| compound | space group | system | theory | result | lab value |
|---|---|---|---|---|---|
| Li2SnGe | P4/mmm | - | linear response in PBEsol | electron-phonon mass enhancement parameter λ 0.60 | - |
| HgI2 | Pnma | - | HSE06+D3 | theoretical direct band gap 2.27 eV; crystallographic density D_x 6.46 g/cm³; energy above the lowest-energy combination of other phases 13 meV/atom | HgI2 (P42/nmc): density = 6.257 g/cm³ (specific gravity); HgI2 (tetragonal, P42/nmc): band gap = 2.13 eV (300 K, direct) |
| LaRu2CP | Cmcm | - | anisotropic Eliashberg theory in r2SCAN | Tc within anisotropic Migdal-Eliashberg theory at the r2SCAN level 0.0 K | - |
| AgCd2TaF6 | P-31m | - | r2SCAN+rVV10 | crystallographic density D_x 6.77 g/cm³; energy above the lowest-energy combination of other phases 88 meV/atom; cohesive energy of the solid 4.34 eV atom⁻¹; density of states at the Fermi energy 0.08 per eV per atom | - |
| TiSnF6 | R-3 | - | r2SCAN+rVV10 | E_form -3.2 eV atom⁻¹ | - |
| Bi4Ti3O12 | R3 | - | evGW0 from r2SCAN | lowest direct quasiparticle bandgap at the evGW₀ level 4.54 eV | - |
| SrPdCd2 | Cmcm | - | r2SCAN meta-GGA | average 700–1350 nm optical absorption per particle volume for a small spherical nanoparticle in water 4.4 μm² per μm³; average 400–700 nm optical absorption per particle volume for a small spherical nanoparticle in water 28.3 μm² per μm³ | - |
| CsK2OI | P4/mmm | element: K | a learned potential, harmonic, on a structure that the potential relaxed and DFT didn't | wavenumber of the lowest-lying q = 0 optical phonon computed with an ML potential (negative for an unstable mode) 30 cm-1; highest Γ-point phonon frequency without LO-TO splitting (machine-learning potential) 207 cm-1; phonon ω_min over cell-doubling q (ML potential, < 0 if imaginary) -12 cm-1; most negative phonon frequency (MLIP, 0 if no imaginary modes) -12 cm-1; maximum phonon frequency (machine-learning potential) 318 cm-1 | - |